Calculated properties

CaTiF$_6$ (calcium titanium fluoride) [Fm-3m], under biaxial strain of -1% in the (001) plane by HSE06 (remark: doubtful) -> electron effective mass m* 4.55 m_e
C$_4$H$_8$N$_3$O$_4$P [P1], 3 GPa by rVV10 (remark: doubtful) -> hole eff. mass (directional harmonic avg.) 3.773 m_e